Simulation summary

The reaction Na-O + NH3 → Na-NH2 + H-O of one molecule with one Na-O bond in amorphous Na2Si2O5 (at one 2.24 Å bond picked as typical, with the attacked Na bonded to 5 O, and the leaving O to 1 Si and 3 Na at angles of 86°, 116° and 120° to the bond) was studied in transition-state theory on r2SCAN+rVV10 (remark: not checked against measurements; a learned potential made the glass; other bonds change too; the attacked bond doesn't fully break; a higher saddle may lie on the way; no tunnelling or back reaction), where its log10 of the prefactor in s⁻¹ (including the zero-point term, 25 °C) equals 14.3, its log10 of the prefactor in s⁻¹ (including the zero-point term, 400 °C) equals 13.8 and its log10 of the prefactor in s⁻¹ (including the zero-point term, 900 °C) equals 13.7.